First-principles data

| Crystal | Method | Remark | Shortest interatomic distance to Se at the equilibrium adsorption site (lowest in energy) [Å] | Adsorption height at the most stable site, measured from the clean surface's topmost atom [Å] | q_Bader at the most stable adsorption site [e] | Absolute value of the Hirshfeld-projected spin moment on the adatom, most stable site [μ_B] |
|---|---|---|---|---|---|---|
| a single Pb adatom on monolayer 1T-PtSe2 | r²SCAN+rVV10 | may depend on the cell and k-mesh | 2.87 | 1.97 | 0.75 | 0.24 |